First-principles data

a Ga dangling bond (backed by three N) near the interface of SiO2 on the polar faces of GaN, 0.7 Å into the GaN from interface 1, the Ga face, (0001), of GaN against SiO2, total charge 0, reaction: among the atoms of Ga-H + HF, a step that breaks Ga-H and F-H and forms Ga-F, Ga-H and H-H
functional: r²SCAN+rVV10
remark: one path at one site in one model; an end point may not be fully relaxed; the path dips below its start; not checked against measurements
energy of the initial state relative to the neutral passivated site alone and HF in the gas: -0.95 eV

arsenic dangling bond with two Ga back-bond neighbors near the interface between Al2O3 and As-terminated GaAs(001), 0.7 Å into the GaAs from interface 1, the upper As-terminated (001) face of GaAs against Al2O3, total charge 0, reaction: among the atoms of As-H + HF, a step that breaks As-H and F-H and forms As-As and H-H
functional: r2SCAN meta-GGA
remark: one path at one site in one model; the start was held apart, and is no minimum; not checked against measurements
energy of the initial state relative to the neutral passivated site alone and HF in the gas: -0.30 eV